Calculated properties

Within HISS, a substitutional Se impurity at the O site in bixbyite In2O3 (space group Ia-3) (spin magnetic moments of 1 and 0 μB in charge states +1 and 0, respectively) (remark: one charge is never the lowest (negative U); such barriers missed their lab check, and real ones can be far lower) is found to have a classical capture barrier from the configuration-coordinate curves (electron capture at charge +1) of 0.02 eV and a Marcus capture barrier (electron capture at charge +1) of 0.06 eV.
A substitutional Zn impurity at the Ga site next to a substitutional Be impurity at the Ga site in wurtzite GaN (spin magnetic moments of 1 and 0 μB in charge states +1 and 0, respectively) was studied in DFT (r2SCAN) (remark: one charge is never the lowest (negative U); such barriers missed their lab check, and real ones can be far lower), where its classical capture barrier from the configuration-coordinate curves (electron capture at charge +1) equals 0.51 eV.
B on C's site next to Mg on Si's site in 4H-SiC (space group P63mc) (on the hexagonal site of Si and the quasi-cubic site of C, net spin 2 μB at charge +1 and 1 μB at charge 0, in a metastable form at charge +1) was studied in DFT (r2SCAN) (remark: one charge is never the lowest (negative U); such barriers missed their lab check, and real ones can be far lower), where its classical capture barrier from the configuration-coordinate curves (hole capture at charge 0) equals 0.04 eV and its Marcus capture barrier (hole capture at charge 0) equals 0.04 eV.
A substitutional F impurity at the O site in N2OSi2 (space group Cmc21) (net magnetization 1 μB (q = 0), 0 μB (q = -1), metastable geometry for q = -1) was studied in hybrid DFT (HSE06) (remark: one charge is never the lowest (negative U); such barriers missed their lab check, and real ones can be far lower), where its classical capture barrier from the configuration-coordinate curves (electron capture at charge 0) equals 0.06 eV, its Marcus capture barrier (electron capture at charge 0) equals 0.06 eV and its Marcus capture barrier (hole capture at charge -1) equals 1.71 eV.
Within hybrid DFT (HSE06), a vacancy on the Ti sublattice in anatase O2Ti (net magnetization 2 μB (q = 0), 1 μB (q = -1), metastable geometry for q = 0) (remark: one charge is never the lowest (negative U); one vibration describes it poorly; such barriers missed their lab check, and real ones can be far lower) is found to have a classical capture barrier from the configuration-coordinate curves (electron capture at charge 0) of 0.05 eV.
Within hybrid DFT (HSE06), a vacancy on the O sublattice next to a substitutional La impurity at the Zr site in ordered Hf0.5Zr0.5O2 (space group Pc) (O site, 1 Hf + 2 Zr neighbours at a mean 2.11 Å, net moment 0 μB at charge +1 and 1 μB at charge 0) (remark: the host also self-traps holes; such barriers missed their lab check, and real ones can be far lower) is found to have a classical capture barrier from the configuration-coordinate curves (hole capture at charge 0) of 2.32 eV and a Marcus capture barrier (hole capture at charge 0) of 1.80 eV.
C on O's site next to Sn on Hf's site in monoclinic HfO2 (space group P21/c) (on the O site with 4 Hf neighbours at a mean 2.20 Å, net spin 2 μB at charge 0 and 1 μB at charge -1, in a metastable form at charge 0) was studied in DD-r2SCAN (remark: one charge is never the lowest (negative U); from an extrapolated curve; such barriers missed their lab check, and real ones can be far lower), where its classical capture barrier from the configuration-coordinate curves (electron capture at charge 0) equals 1.48 eV.
A substitutional Cd impurity at the Zr site in m-O2Zr (spin magnetic moments of 1 and 0 μB in charge states +1 and 0, respectively) was studied in hybrid DFT (HSE06) (remark: the same atoms are lower as another defect; the host also self-traps holes; from an extrapolated curve; such barriers missed their lab check, and real ones can be far lower), where its classical capture barrier from the configuration-coordinate curves (hole capture at charge 0) equals 0.05 eV and its Marcus capture barrier (hole capture at charge 0) equals 0.06 eV.
Within DFT (r2SCAN), N on Si's site next to interstitial O in diamond cubic Si (space group Fd-3m) (net spin 0 μB at charge +1 and 1 μB at charge 0) (remark: the carrier changes its orbital on the way; such barriers missed their lab check, and real ones can be far lower) is found to have a classical capture barrier from the configuration-coordinate curves (hole capture at charge 0) of 0.13 eV.
Within hybrid DFT (HSE06), a substitutional Ir impurity at the Ga site in cubic GaP (net magnetization 0 μB (q = 0), 1 μB (q = -1), metastable geometry for q = -1) (remark: the spin is unsure; from an extrapolated curve; such barriers missed their lab check, and real ones can be far lower) is found to have a classical capture barrier from the configuration-coordinate curves (electron capture at charge 0) of 1.13 eV.
A substitutional Bi impurity at the Y site in C-type O3Y2 (Y site, CN = 6 (O), d_avg = 2.28 Å, M = 0 μB (q = 0), 1 μB (q = -1)) was studied in hybrid DFT (HSE06) (remark: one charge is never the lowest (negative U); such barriers missed their lab check, and real ones can be far lower), where its classical capture barrier from the configuration-coordinate curves (electron capture at charge 0) equals 0.01 eV and its Marcus capture barrier (electron capture at charge 0) equals 0.02 eV.
A substitutional F impurity at the O site next to a substitutional C impurity at the O site in alpha-quartz O2Si (spin magnetic moments of 0 and 1 μB in charge states +3 and +2, respectively) was studied in DD-r2SCAN (remark: one charge is never the lowest (negative U); the pair isn't bound at some charges; an unsure charge correction; such barriers missed their lab check, and real ones can be far lower), where its classical capture barrier from the configuration-coordinate curves (hole capture at charge +2) equals 0.14 eV and its Marcus capture barrier (hole capture at charge +2) equals 0.14 eV.